| Formula | Space group | Case | Functional | Remark | Result |
|---|---|---|---|---|---|
| beta-Ga2O3 | C2/m | substitutional Cr impurity at the Ga site (Cr_Ga), 4-coordinate Ga site, mean Ga–O bond length 1.84 Å, spin-only moments 0 μB (charge +3) and 1 μB (charge +2) | hybrid DFT (HSE06) | such values missed their lab check | Franck–Condon shift dFC in charge state +3, from the geometry of charge state +2 1.11 eV; Huang–Rhys factor S for relaxation in charge state +3 from the geometry of charge state +2 24; effective phonon energy at charge +3, +3/+2 configuration coordinate 39 meV; Franck–Condon shift dFC in charge state +2, from the geometry of charge state +3 1.18 eV; Huang–Rhys factor S for relaxation in charge state +2 from the geometry of charge state +3 26; effective phonon energy at charge +2, +3/+2 configuration coordinate 40 meV |
| diamond cubic Si | - | Nb interstitial defect (Nb_i), overall spin moment 3 μB when the defect charge is +2, 2 μB when it is +1 | DD-r2SCAN | such values missed their lab check | Franck–Condon shift dFC in charge state +2, from the geometry of charge state +1 0.07 eV; Huang–Rhys factor S for relaxation in charge state +2 from the geometry of charge state +1 2.6; effective phonon energy at charge +2, +2/+1 configuration coordinate 28 meV; Franck–Condon shift dFC in charge state +1, from the geometry of charge state +2 0.07 eV; Huang–Rhys factor S for relaxation in charge state +1 from the geometry of charge state +2 2.5; effective phonon energy at charge +1, +2/+1 configuration coordinate 30 meV |
| uncharged aqueous species [SnCl(OH)3(H2O)2] | - | octahedral structure, 2S + 1 = 1 | B3LYP-D4/C-PCM with 12 explicit outer waters | - | average Sn–Cl bond length 2.453 Å; mean Sn–O(hydroxo) distance 2.052 Å; Sn–water bond distance (avg.) 2.178 Å; hydrogen-bond number NHB (donor: solute, acceptor: outer waters) 5; total number of HBs accepted from the outer solvating waters 6 |
| hydroxylated α-cristobalite SiO2(101) (single silanols, 4.9 OH/nm²) | - | Mg atom (in H2MgN; bonded to N, and to 2 O of the surface) of the adsorbed product of the step O-Mg(C5H5)* + NH3 → O-Mg(NH2)* + CpH (earlier: MgCp2 binds at O-H and loses Cp as CpH), coverage = 0.61/nm2 | r2SCAN ΔSCF on r2SCAN+rVV10 geometries | its lab check passed, but had no case like this; its calibration, in a metal, may not carry over; the product may have lower forms | BE(Mg 2p3/2) relative to E_vac of the surface prior to adsorption (single-line experimental calibration) 56.35 eV |
| TaH2 | Fm-3m | r2SCAN-optimized geometry | r2SCAN + spin-orbit coupling + Boltzmann transport with a constant mean free path | not checked against measurements | orbital magnetoresistance with the field perpendicular to the current (three-axis average, field × mean free path = 100 T nm) 0.46 %; orbital magnetoresistance with the field perpendicular to the current (three-axis average, field × mean free path = 1000 T nm) 17 %; orbital LMR at B × MFP = 100 T nm (mean of three axes) 0.11 %; orbital LMR at B × MFP = 1000 T nm (mean of three axes) 4.2 % |
| Σ21 (4-21)[11-2] symmetric tilt grain boundary in rock-salt ZrN | - | - | DFT (PBEsol) | not checked against measurements | work of separation per unit area 2.75 J/m^2 |
| gaseous SiHF2⁻ | - | singlet, anion of: difluorosilyl radical | ωB97X-D3(BJ) | - | ω_1 (harmonic, 6 modes in ascending order) 298 cm^-1; ω_2 (harmonic, 6 modes in ascending order) 682 cm^-1; ω_3 (harmonic, 6 modes in ascending order) 688 cm^-1; ω_4 (harmonic, 6 modes in ascending order) 785 cm^-1; ω_5 (harmonic, 6 modes in ascending order) 853 cm^-1; ω_6 (harmonic, 6 modes in ascending order) 1781 cm^-1 |
| α-SnO | P4/nmm | Au on Sn's site | r2SCAN+rVV10 with HSE06 band edges | a charge may not be stable; this method missed its lab check | lowest stable charge state q -2 e |
| gaseous Mg(tBu)Cl | - | name: (tert-butyl)chloromagnesium | B2GP-PLYP-D3(BJ)//ωB97X-D3(BJ) | not checked against measurements | VIE 8.39 eV; adiabatic IE 7.65 eV; E(neutral) − E(anion) with both at the neutral equilibrium geometry 0.06 eV; adiabatic EA 0.67 eV; anion VDE 1.22 eV |
| adsorbate-free Cu(111) | - | O atom (bonded to C and Si, and to Cu of the surface) of intact adsorbed SiMe3(OMe), coverage = 1.14/nm2 | RPBE ΔSCF on r2SCAN+rVV10 geometries | not checked against measurements | core-level O 1s binding-energy shift (relative to O bonded to C and Si in gaseous SiMe3(OMe), after adding the adsorbate-free surface's work function) -0.67 eV |
| aqueous conversion of [Ce(C2H5NO2)(OH)(H2O)5]³⁺ (distorted dodecahedral, singlet, ligand bound by 2 carboxyl O, protonated at amine N) to [Ce(C2H5NO2)(OH)(H2O)6]³⁺ (dodecahedral, singlet, ligand bound by 1 carboxyl O, protonated at amine N) | - | balanced by liquid water; ligand, in any protonation state: glycinate | ωB97M-V/SMD//B3LYP-D4 with no outer waters | not checked against measurements | standard-state Gibbs free energy change (25 °C) 9.9 kJ mol⁻¹ |
| TaC | Fm-3m | migration of the Li interstitial | DFT (r2SCAN) | not checked against measurements | migration barrier in all three dimensions 1.84 eV; highest saddle-point energy along the Li diffusion path relative to bulk Li 6.27 eV |
| MgCp2 adsorbed on Ir(111), with a quarter layer of O in fcc hollows (2×2) | - | undissociated, 0.98 molecules/nm² | vdW-DF2 | not checked against measurements; partly dissociated, with a bond stretched by over 18% | Ead (negative values indicate attraction to the surface) -1.35 eV |
| surface reaction CH2CHCHCH2O_ads → CH2CHCHCH2_ads + O_ads on single-crystal Ru(10-11) | - | - | harmonic transition-state theory on RPBE//rev-vdW-DF2 | - | base-10 logarithm of the forward reaction rate constant in s⁻¹ at 200 °C 6.1; base-10 logarithm of the forward reaction rate constant in s⁻¹ at 300 °C 7.5; base-10 logarithm of the forward reaction rate constant in s⁻¹ at 400 °C 8.4; log10 kb (s⁻¹ per site, unit coverages) at 300 °C -0.8 |
| gas-phase dissociative electron attachment e⁻ + ZnH(SMe) → ZnH + SMe⁻ | - | - | r2SCAN-D4//ωB97X-D3(BJ) | not checked against measurements | thermodynamic energy threshold E_thr at 0 K 1.56 eV |
| hydroxylated monoclinic ZrO2(-111), with 4.5 bridging OH per nm² | - | reaction MoO2Cl2 → MoO2Cl* + Cl*, 1.33 nm² cell | r2SCAN+rVV10 | this method missed its lab check on barriers; includes a rearrangement of the surface; other bonds change too | activation barrier relative to the adsorbed state 0.60 eV |
| the reaction CH3CHCH* → CH2CHCH* + H* on Si/Ti-terminated C54-TiSi2(131) (axes a < b < c) | - | - | harmonic transition-state theory on RPBE//rev-vdW-DF2 | - | base-10 logarithm of the forward reaction rate constant in s⁻¹ at 200 °C 10.0; base-10 logarithm of the forward reaction rate constant in s⁻¹ at 300 °C 10.5; base-10 logarithm of the forward reaction rate constant in s⁻¹ at 400 °C 10.9; log10 kb (s⁻¹ per site, unit coverages) at 300 °C 10.5 |
| electron-attachment-induced fragmentation of vapor-phase Si(O)HBr into SiOBr⁻ and neutral H | - | - | PBE0-D3(BJ)//ωB97X-D3(BJ) | not checked against measurements | thermodynamic energy threshold E_thr at 0 K 0.18 eV |
| a-HfO2/ML-WS2 | - | O atom (bonded to 3 Hf at 2.15 to 2.31 Å; 0.0 Å from the defect's centre; 2.0 Å into the amorphous HfO2 from the interface) at an O dangling bond (backed by three Hf) (charge -1; 2.0 Å into the amorphous HfO2 from the interface) in a stack | HSE06 ΔSCF on HSE06+D3(BJ) geometries | atoms' shifts narrowly missed their lab check; one small model of the interface | O 1s chemical shift from the average binding energy in the bulk-like region of the amorphous HfO2 in the absence of the defect -0.70 eV |
| polar orthorhombic (Pca21) Hf0.5Zr0.5O2 with Si on 6.25% of the cation sites | - | (001) film at -2% biaxial strain, one quasi-random Hf15Zr15Si2O64 cell, uniform polarization reversal through the tetragonal structure | DFT (LDA) | not checked against measurements | ferroelectric switching barrier 49.7 meV per formula unit; energy difference between the reversed and initial states at fixed dopant positions 13.2 meV per formula unit; Psp (half the switching charge along c) 53.1 μC/cm2 |
| Hf(NMe2)4 adsorbed on a free monolayer of MoS2 | - | undissociated, 0.72 molecules/nm² | RPBE-D3//r2SCAN+rVV10 | not checked against measurements | Ead (negative values indicate attraction to the surface) -0.76 eV |
| amorphous In-Ga-Zn oxide (In:Ga:Zn = 1:4:1) | - | H atom (neighbours Ga at 1.59 Å (which has 3 O), Ga at 1.92 Å (5 O); nearest O at 2.46 and 2.57 Å) at an O vacancy holding one H (charge 0; as H on metal; the missing O was bonded to 1 In and 3 Ga; nearest metals Ga at 1.8 Å, Ga at 2.0 Å, Ga at 2.4 Å, In at 2.5 Å and Ga at 3.3 Å) | DFT (r2SCAN) | a learned potential made the glass; this form is never the stable one in HSE06 | site-projected s spin magnetisation (PAW sphere) 0.000 electrons |
| NH2* + O* → NH* + OH* on Mo(110) | - | - | r2SCAN+rVV10//rev-vdW-DF2 | the same calculation in rev-vdW-DF2 missed its lab check | activation energy relative to the separately adsorbed reactants 1.00 eV |
| non-crystalline Sc80Al20 | - | liquid-quenched, without atomic vibrations | LDA + Kubo-Greenwood on PBEsol geometries | the same calculation in r2SCAN missed its lab check on glasses; a learned potential made the glass | resistivity at 0 K 209 μΩ cm |